First-principles data

According to r2SCAN meta-GGA, a neutral Ru_i center in Fr2KRuF6 in No. 225 (30-atom supercell) has an electronic DOS in a window of about ±0.4 eV centered on the Fermi energy of 0.205 states/eV per atom, a spin polarization near EF of -81.75 %, a net spin magnetic moment per cell of 5 μB and a largest atomic spin magnetic moment of 2.331 μB.